SrRuSn3 in I4mm, (100) surface, 9.6 Å film; r2SCAN+SOC; surface energy: 0.77 J/m2
VPd2Au2 in I4/mmm, no. 139, (110) surface plane, 7.8-Å-thick slab; PET-OMat-S (machine-learned potential); surface energy: 1.39 J/m2
Ti2CSb in P63/mmc, no. 194, (10-10) surface plane, 11.1-Å-thick slab; r²SCAN; surface energy: 2.16 J/m2
Au2CuZn4 in R-3m, (0001) surface, 6.8 Å film; r²SCAN; surface energy: 1.00 J/m2
BaMg2Zn2Ge2 in R-3m, (11-20) surface, 6.7 Å film; PET-OMat-S (machine-learned potential); surface energy: 0.49 J/m2
TiAl2 in Pmmn, no. 59, (010) surface plane, 9.4-Å-thick slab; r2SCAN+rVV10 (remark: doubtful: it includes the strain energy of another functional's geometry); surface energy: 1.81 J/m2
Nb2TiMoC4 in I-4m2, no. 119, (100) surface plane, 6.6-Å-thick slab; r2SCAN+D3(BJ)-ATM; surface energy: 1.78 J/m2
SrPd2Ga in P63/mmc, no. 194, (10-10) surface plane, 7.5-Å-thick slab; HSEsol (remark: doubtful: it includes the strain energy of another functional's geometry); surface energy: 1.21 J/m2